1. MgCd2HgS4 (space group P3m1): PET-OMat-S (machine-learned potential) average volume per atom 25.6 Å³/atom
2. Sr2TiIrO6 (space group I4/m): DFT-PBE (remark: doubtful: the average over energy may be far from the value at the Fermi level itself, and can even change the other way) near-Fermi-level density of states (DOS, window half-width ≈ 0.4 eV) 0.357 states/eV per atom
3. Sr₃CdFe₂O₆ (space group C2/m, no. 12), +1.6% (100) biaxial strain: DFT-PBEsol near-Fermi-level density of states (DOS, window half-width ≈ 0.4 eV) 0.322 states/eV per atom, spin polarization near E_F -54.24 %, highest spin moment of any atom 2.816 μ_B
4. Ca₃H₂I₄ (space group I4/mmm, no. 139), under 6 GPa: rVV10 calculated electronic band gap 1.51 eV
5. Th₂PO₂I (space group P4mm, no. 99): DFT-PBEsol (remark: without LO-TO splitting) highest phonon wavenumber at q = 0 (without LO–TO splitting) 485 cm-1
6. MnIn4 (space group Im-3m): SCAN total magnetic moment per atom 0.00 Bohr magnetons per atom
7. MgPtAgGa (space group F-43m): PET-OMAD-S (machine-learned potential) average volume per atom 15.8 Å³/atom
8. InCuGa₂O₄ (space group P-6m2, no. 187): DFT (LDA) average volume per atom 11.6 Å³/atom